First-principles data

TaNbMn2 (P4/mmm); r2SCAN; E_form: -0.07 eV/atom
Al₂IrRh (Fm3̄m); RPA@r2SCAN; E_form: -1.05 eV/atom
GaCa₃AsO₃ (P6₃/mmc); r2SCAN; E_form: -2.12 eV/atom
Ge₃Sn₃S₂Se₄ (P3̄m1); PBEsol; E_form: -0.33 eV/atom